Simulation summary

We ran r2SCAN+U on CrTiTaO<sub>6</sub> (space group P-31c, trigonal) and found that its conduction-band density-of-states effective mass is 6.0 m_e, its N<sub>C</sub> (300 K) is 3.7e+20 cm⁻³, its energy difference from the first conduction band to the next with the same spin is 0.00 eV, its effective mass of a hole (m*<sub>h</sub>) is 3.8 m_e, its density of states effective mass of holes is 11 m_e and its effective valence band density of states (300 K) is 9e+20 cm⁻³.
We ran r2SCAN+rVV10 on Na<sub>3</sub>TaSeS<sub>3</sub> (space group R3m, rhombohedral) and found that its conduction-band density-of-states effective mass is 4.4 m_e, its N<sub>C</sub> (300 K) is 2.3e+20 cm⁻³, its energy offset of the second conduction band from the first is 0.00 eV, its effective mass of a hole (m*<sub>h</sub>) is 10 m_e, its density of states effective mass of holes is 15 m_e and its effective valence band density of states (300 K) is 1.4e+21 cm⁻³.
When In<sub>2</sub>VBr<sub>4</sub> (space group Pbam, orthorhombic) is calculated with r2SCAN+U+rVV10, the conduction-band density-of-states effective mass is 0.40 m_e, the N<sub>C</sub> (300 K) is 6.3e+18 cm⁻³, the energy difference from the first conduction band to the next with the same spin is 0.15 eV, the E<sub>CBM</sub>(opposite spin) − E<sub>CBM</sub> is 0.07 eV, the effective mass of a hole (m*<sub>h</sub>) is 0.75 m_e and the density of states effective mass of holes is 0.43 m_e.
We ran r2SCAN+rVV10 on Li<sub>3</sub>Sc<sub>2</sub>PuTe<sub>6</sub> (space group C2/m, monoclinic) and found that its conduction-band density-of-states effective mass is 9.7 m_e, its N<sub>C</sub> (300 K) is 7.6e+20 cm⁻³, its energy difference from the first conduction band to the next with the same spin is 0.01 eV, its effective mass of a hole (m*<sub>h</sub>) is 0.53 m_e, its density of states effective mass of holes is 0.72 m_e and its effective valence band density of states (300 K) is 1.5e+19 cm⁻³.
We ran r²SCAN on Ba3Ca2Ge2N6 (space group C2/c) and found that its conduction-band density-of-states effective mass is 0.39 m_e, its N<sub>C</sub> (300 K) is 6.1e+18 cm⁻³, its energy offset of the second conduction band from the first is 0.69 eV, its effective mass of a hole (m*<sub>h</sub>) is 2.1 m_e, its density of states effective mass of holes is 2.4 m_e and its effective valence band density of states (300 K) is 9.1e+19 cm⁻³.
When C4H6N2O (space group C2/c) is calculated with r2SCAN+rVV10, the conduction-band density-of-states effective mass is 5.5 m_e, the N<sub>C</sub> (300 K) is 3.2e+20 cm⁻³, the energy offset of the second conduction band from the first is 0.00 eV, the effective mass of a hole (m*<sub>h</sub>) is 2.7 m_e, the density of states effective mass of holes is 2.7 m_e and the effective valence band density of states (300 K) is 1.1e+20 cm⁻³.
When C19H13BrO (space group P-1) is calculated with r2SCAN+rVV10, the conduction-band density-of-states effective mass is 7.9 m_e, the N<sub>C</sub> (300 K) is 5.6e+20 cm⁻³, the energy offset of the second conduction band from the first is 0.04 eV, the effective mass of a hole (m*<sub>h</sub>) is 8.7 m_e, the density of states effective mass of holes is 9.6 m_e and the effective valence band density of states (300 K) is 7.5e+20 cm⁻³.
When Zn<sub>3</sub>Mo<sub>2</sub>O<sub>9</sub> (space group P2<sub>1</sub>/m, monoclinic) is calculated with r²SCAN, the conduction-band density-of-states effective mass is 4.8 m_e, the N<sub>C</sub> (300 K) is 2.7e+20 cm⁻³, the energy offset of the second conduction band from the first is 0.11 eV, the effective mass of a hole (m*<sub>h</sub>) is 2.6 m_e, the density of states effective mass of holes is 3.2 m_e and the effective valence band density of states (300 K) is 1.4e+20 cm⁻³.
When C<sub>4</sub>H<sub>14</sub>CdCl<sub>2</sub>N<sub>2</sub>O<sub>5</sub>S (space group P2<sub>1</sub>, monoclinic) is calculated with r2SCAN+rVV10, the conduction-band density-of-states effective mass is 0.81 m_e, the N<sub>C</sub> (300 K) is 1.8e+19 cm⁻³, the energy offset of the second conduction band from the first is 0.80 eV, the effective mass of a hole (m*<sub>h</sub>) is 4.8 m_e, the density of states effective mass of holes is 8.8 m_e and the effective valence band density of states (300 K) is 6.6e+20 cm⁻³.
When MgGa<sub>2</sub>Br<sub>2</sub>Cl<sub>6</sub> (space group P-3, trigonal) is calculated with r2SCAN+rVV10, the conduction-band density-of-states effective mass is 0.68 m_e, the N<sub>C</sub> (300 K) is 1.4e+19 cm⁻³, the energy offset of the second conduction band from the first is 0.42 eV, the effective mass of a hole (m*<sub>h</sub>) is 10 m_e, the density of states effective mass of holes is 8.9 m_e and the effective valence band density of states (300 K) is 6.7e+20 cm⁻³.
We ran r²SCAN on Na<sub>3</sub>AlH<sub>6</sub> (space group P2<sub>1</sub>/c, monoclinic) and found that its conduction-band density-of-states effective mass is 0.44 m_e, its N<sub>C</sub> (300 K) is 7.4e+18 cm⁻³, its energy offset of the second conduction band from the first is 0.82 eV, its effective mass of a hole (m*<sub>h</sub>) is 2.0 m_e, its density of states effective mass of holes is 2.4 m_e and its effective valence band density of states (300 K) is 9.1e+19 cm⁻³.
When SrPb2Se3 (space group Immm) is calculated with r2SCAN+rVV10, the conduction-band density-of-states effective mass is 0.65 m_e, the N<sub>C</sub> (300 K) is 1.3e+19 cm⁻³, the energy offset of the second conduction band from the first is 0.22 eV, the effective mass of a hole (m*<sub>h</sub>) is 0.30 m_e, the density of states effective mass of holes is 0.49 m_e and the effective valence band density of states (300 K) is 8.7e+18 cm⁻³.
When Na4SmDy3S8 (space group R-3m) is calculated with r²SCAN, the conduction-band density-of-states effective mass is 1.2 m_e, the N<sub>C</sub> (300 K) is 3.2e+19 cm⁻³, the energy offset of the second conduction band from the first is 0.00 eV, the effective mass of a hole (m*<sub>h</sub>) is 1.1 m_e, the density of states effective mass of holes is 2.2 m_e and the effective valence band density of states (300 K) is 8.3e+19 cm⁻³.
We ran r²SCAN on Li<sub>2</sub>TlBi (space group Fm-3m, cubic) and found that its conduction-band density-of-states effective mass is 0.22 m_e, its N<sub>C</sub> (300 K) is 2.6e+18 cm⁻³, its energy offset of the second conduction band from the first is 0.54 eV, its effective mass of a hole (m*<sub>h</sub>) is 0.089 m_e, its density of states effective mass of holes is 0.19 m_e and its effective valence band density of states (300 K) is 2e+18 cm⁻³.
We ran r2SCAN+U+rVV10 on AgBr₄FeTl (space group I4̄) and found that its conduction-band density-of-states effective mass is 11 m_e, its N<sub>C</sub> (300 K) is 8.6e+20 cm⁻³, its energy difference from the first conduction band to the next with the same spin is 0.29 eV, its E<sub>CBM</sub>(opposite spin) − E<sub>CBM</sub> is 1.11 eV, its effective mass of a hole (m*<sub>h</sub>) is 2.4 m_e and its density of states effective mass of holes is 1.9 m_e.
We ran r2SCAN+rVV10 on C21H15NS (space group P-1) and found that its conduction-band density-of-states effective mass is 3.5 m_e, its N<sub>C</sub> (300 K) is 1.6e+20 cm⁻³, its energy offset of the second conduction band from the first is 0.01 eV, its effective mass of a hole (m*<sub>h</sub>) is 13 m_e, its density of states effective mass of holes is 8.5 m_e and its effective valence band density of states (300 K) is 6.2e+20 cm⁻³.
When Na<sub>3</sub>Ta<sub>3</sub>WN<sub>8</sub> (space group R-3m, rhombohedral) is calculated with r²SCAN, the conduction-band density-of-states effective mass is 0.87 m_e, the N<sub>C</sub> (300 K) is 2e+19 cm⁻³, the energy offset of the second conduction band from the first is 0.13 eV, the effective mass of a hole (m*<sub>h</sub>) is 0.40 m_e, the density of states effective mass of holes is 1.8 m_e and the effective valence band density of states (300 K) is 6.2e+19 cm⁻³.
When layered LiCoO₂ (space group R-3m) is calculated with r2SCAN+U, the conduction-band density-of-states effective mass is 6.2 m_e, the N<sub>C</sub> (300 K) is 3.9e+20 cm⁻³, the energy offset of the second conduction band from the first is 0.50 eV, the effective mass of a hole (m*<sub>h</sub>) is 3.5 m_e, the density of states effective mass of holes is 12 m_e and the effective valence band density of states (300 K) is 1.1e+21 cm⁻³.
When C<sub>8</sub>H<sub>7</sub>NdO<sub>9</sub> (space group P-1, triclinic) is calculated with r2SCAN+rVV10, the conduction-band density-of-states effective mass is 3.5 m_e, the N<sub>C</sub> (300 K) is 1.6e+20 cm⁻³, the energy offset of the second conduction band from the first is 0.08 eV, the effective mass of a hole (m*<sub>h</sub>) is 3.3 m_e, the density of states effective mass of holes is 6.6 m_e and the effective valence band density of states (300 K) is 4.3e+20 cm⁻³.
When LiCuF2 (space group R-3m) is calculated with r²SCAN, the conduction-band density-of-states effective mass is 2.1 m_e, the N<sub>C</sub> (300 K) is 7.5e+19 cm⁻³, the energy offset of the second conduction band from the first is 4.86 eV, the effective mass of a hole (m*<sub>h</sub>) is 2.4 m_e, the density of states effective mass of holes is 13 m_e and the effective valence band density of states (300 K) is 1.1e+21 cm⁻³.
We ran r²SCAN on LiSn(PO<sub>4</sub>)(OH) (space group P-1, triclinic) and found that its conduction-band density-of-states effective mass is 1.1 m_e, its N<sub>C</sub> (300 K) is 2.8e+19 cm⁻³, its energy offset of the second conduction band from the first is 1.69 eV, its effective mass of a hole (m*<sub>h</sub>) is 4.0 m_e, its density of states effective mass of holes is 7.3 m_e and its effective valence band density of states (300 K) is 4.9e+20 cm⁻³.
We ran r2SCAN+rVV10 on C<sub>10</sub>H<sub>17</sub>NO<sub>5</sub>S (space group P-1, triclinic) and found that its conduction-band density-of-states effective mass is 9.3 m_e, its N<sub>C</sub> (300 K) is 7.2e+20 cm⁻³, its energy offset of the second conduction band from the first is 0.03 eV, its effective mass of a hole (m*<sub>h</sub>) is 12 m_e, its density of states effective mass of holes is 10 m_e and its effective valence band density of states (300 K) is 8e+20 cm⁻³.
When KAc2TaO6 (space group C2/m) is calculated with r²SCAN, the conduction-band density-of-states effective mass is 3.1 m_e, the N<sub>C</sub> (300 K) is 1.4e+20 cm⁻³, the energy offset of the second conduction band from the first is 0.16 eV, the effective mass of a hole (m*<sub>h</sub>) is 4.9 m_e, the density of states effective mass of holes is 9.9 m_e and the effective valence band density of states (300 K) is 7.8e+20 cm⁻³.
When BaBiO(AsO<sub>4</sub>) (space group C2/m, monoclinic) is calculated with r²SCAN, the conduction-band density-of-states effective mass is 0.99 m_e, the N<sub>C</sub> (300 K) is 2.5e+19 cm⁻³, the energy offset of the second conduction band from the first is 0.31 eV, the effective mass of a hole (m*<sub>h</sub>) is 2.3 m_e, the density of states effective mass of holes is 3.6 m_e and the effective valence band density of states (300 K) is 1.7e+20 cm⁻³.
We ran r2SCAN+U on Na<sub>2</sub>Co(NO<sub>3</sub>)<sub>4</sub> (space group P2<sub>1</sub>/c, monoclinic) and found that its conduction-band density-of-states effective mass is 11 m_e, its N<sub>C</sub> (300 K) is 9.1e+20 cm⁻³, its energy difference from the first conduction band to the next with the same spin is 0.00 eV, its E<sub>CBM</sub>(opposite spin) − E<sub>CBM</sub> is 0.00 eV, its density of states effective mass of holes is 13 m_e and its effective valence band density of states (300 K) is 1.2e+21 cm⁻³.
We ran r2SCAN+U on NiSeO<sub>4</sub> (space group Pmn2<sub>1</sub>, orthorhombic) and found that its conduction-band density-of-states effective mass is 0.49 m_e, its N<sub>C</sub> (300 K) is 8.6e+18 cm⁻³, its energy difference from the first conduction band to the next with the same spin is 0.30 eV, its effective mass of a hole (m*<sub>h</sub>) is 5.5 m_e, its density of states effective mass of holes is 4.8 m_e and its effective valence band density of states (300 K) is 2.7e+20 cm⁻³.
We ran r2SCAN+U on YUSi2O8 (space group I-4m2) and found that its conduction-band density-of-states effective mass is 18 m_e, its N<sub>C</sub> (300 K) is 2e+21 cm⁻³, its energy difference from the first conduction band to the next with the same spin is 0.16 eV, its effective mass of a hole (m*<sub>h</sub>) is 33 m_e, its density of states effective mass of holes is 16 m_e and its effective valence band density of states (300 K) is 1.7e+21 cm⁻³.
When Mg<sub>3</sub>In<sub>2</sub>S<sub>6</sub> (space group P3m1, trigonal) is calculated with r2SCAN+rVV10, the conduction-band density-of-states effective mass is 0.30 m_e, the N<sub>C</sub> (300 K) is 4e+18 cm⁻³, the energy offset of the second conduction band from the first is 0.50 eV, the effective mass of a hole (m*<sub>h</sub>) is 3.0 m_e, the density of states effective mass of holes is 7.3 m_e and the effective valence band density of states (300 K) is 5e+20 cm⁻³.
We ran r²SCAN on orthorhombic antiperovskite Ca<sub>3</sub>PN and found that its conduction-band density-of-states effective mass is 0.60 m_e, its N<sub>C</sub> (300 K) is 1.2e+19 cm⁻³, its energy offset of the second conduction band from the first is 0.03 eV, its effective mass of a hole (m*<sub>h</sub>) is 0.86 m_e, its density of states effective mass of holes is 1.2 m_e and its effective valence band density of states (300 K) is 3.5e+19 cm⁻³.
When LaMoO<sub>4</sub>Cl (space group C2/m, monoclinic) is calculated with r²SCAN, the conduction-band density-of-states effective mass is 1.7 m_e, the N<sub>C</sub> (300 K) is 5.4e+19 cm⁻³, the energy offset of the second conduction band from the first is 0.22 eV, the effective mass of a hole (m*<sub>h</sub>) is 2.2 m_e, the density of states effective mass of holes is 9.9 m_e and the effective valence band density of states (300 K) is 7.9e+20 cm⁻³.
We ran r2SCAN+rVV10 on K<sub>2</sub>NiAs<sub>2</sub> (space group Cmcm, orthorhombic) and found that its conduction-band density-of-states effective mass is 1.4 m_e, its N<sub>C</sub> (300 K) is 4e+19 cm⁻³, its energy offset of the second conduction band from the first is 0.09 eV, its effective mass of a hole (m*<sub>h</sub>) is 1.5 m_e, its density of states effective mass of holes is 7.5 m_e and its effective valence band density of states (300 K) is 5.1e+20 cm⁻³.
When Ruddlesden–Popper BaLa<sub>2</sub>In<sub>2</sub>O<sub>7</sub> is calculated with r²SCAN, the conduction-band density-of-states effective mass is 0.44 m_e, the N<sub>C</sub> (300 K) is 7.4e+18 cm⁻³, the energy offset of the second conduction band from the first is 0.05 eV, the effective mass of a hole (m*<sub>h</sub>) is 0.97 m_e, the density of states effective mass of holes is 2.6 m_e and the effective valence band density of states (300 K) is 1.1e+20 cm⁻³.